DFT results

r2SCAN+rVV10 gives the band of the C-C stretch of CH3 bonded to C (mixed with the Si-O stretch of O bonded to C and Si; O-C stretch of CH2 bonded to C and O; one mode per cell) at the reacting site after the step O-H* + SiMe3(OEt) → O-SiMe2(OEt)* + CH4 on hydroxylated α-cristobalite SiO2(101) (single silanols, 4.9 OH/nm²) (1.6 nm² cell) (remark: not checked against measurements; the product may have lower forms) an infrared intensity (per cell, field normal to the surface) of 15 km/mol. PBEsol predicts that the band of the C-H stretch of CH2 bonded to C and N (the 2nd highest in wavenumber of 4 such; 3 modes per cell) at the reacting site after the step Si-H* + Hf(NEt2)4 → Si-Hf(NEt2)3* + HNEt2 on hydrogen-terminated silicon (100)-(2×1) with one hydrogen atom at each end of every dimer (1.2 nm² cell) (remark: not checked against measurements; the product may have lower forms) has an infrared intensity (per cell, field normal to the surface) of 33 km/mol. r2SCAN+rVV10 predicts that the band of the bend of OH bonded to Ga and In (mixed with the bend of OH bonded to Ga; the lower in wavenumber of 2 such; one mode per cell) at the reacting site after the step O-AlCl2* + H2O → O-AlCl(OH)* + HCl (earlier: AlCl3 monomer binds at O-H and loses Cl as HCl) on amorphous InGaZnO4 with 6.9 OH per nm² (1.2 nm² cell) (remark: not checked against measurements; one small patch, and a learned potential made the glass; noisy force constants; the product may have lower forms) has an infrared intensity (per cell, field normal to the surface) of 0.6 km/mol. rev-vdW-DF2 gives the band of the twist of NH2 bonded to Hf and Si (mixed with the rock of NH2 bonded to Hf and Si; the 3rd highest in wavenumber of 3 such; one mode per cell) at the reacting site after the step N-H* + HfBr4 → N-HfBr3* + HBr on β-phase Si3N4 (0001) surface with areal densities of 6.0 NH2/nm² and 6.0 NH/nm² (1.5 nm² cell) (remark: not checked against measurements; the product may have lower forms; less sure, as it couples to atoms that were held) an infrared intensity (per cell, field normal to the surface) of 1.1 km/mol.